Computed values

[rev-vdW-DF2] bond scission in adsorbed CCCC to give 2 C2* on Ru(0001) (remark: not checked against measurements): ΔE_r (each adsorbed species calculated separately) = -0.22 eV
[optB88-vdW//rev-vdW-DF2] Mo(CO)₆ + O → Mo(CO)₅ + CO₂ reaction with all species adsorbed on Mo(111) (remark: this method puts whole depositions too far uphill): ΔE_r (each adsorbed species calculated separately) = -0.43 eV